DFT results

Formula	Space group	Functional	Volume [Å3/atom]
Ag₂ZnSiS₄	Pmn2₁	GGA-PBEsol	20.1
Mg2GaPN4	Pmn21	PET-OMAD-S+D3(BJ) (machine-learned potential)	10.8
Ti6Ru4CuRh	I4/mmm	r²SCAN	14.5
CaRuCoSi₂	I4̄m2	PET-OMat-S (machine-learned potential)	16.2
NbMoB	P2₁/m	GGA-PBEsol	12.6
MgCo₂AsP	Fmm2	r²SCAN	13.6
Ti₅Zn₄Ga	P4/mmm	r²SCAN	15.2
Ba₂CaAl₂P₄	C2/m	r²SCAN	25.1
K₂TlAgH₄	Imm2	GGA-PBEsol	17.7
Sr₃CaO₁₂	C2	r²SCAN	13.8
In3GaAl4SbAs7	Pm	r²SCAN	25.6
Sr₂BiSbO₆	R3	HSE	15.6